First-principles data

Si0.5Ge0.5(100)-(2×1), with one H on each dimer atom versus amorphous SiO2 with 4.1 OH per nm², initial uptake of Si2H6 with no inhibitor, precursor partial pressure 10 Pa by transition-state theory on ωB97M-V//r2SCAN+rVV10 (no better than guessing on published processes) (remark: r2SCAN+rVV10 missed its lab check on sticking probabilities; first steps on ideal surfaces, not a film's selectivity; one patch of a glass that a learned potential made; the slab has a lower form; this approach missed its lab check on selectivity) -> log10 of the uptake rate on H-terminated SiGe over that on SiO2 (400 °C) -2.5, log10 of the uptake rate on H-terminated SiGe over that on SiO2 (500 °C) -1.9, log10 of the uptake rate on H-terminated SiGe over that on SiO2 (600 °C) -2.0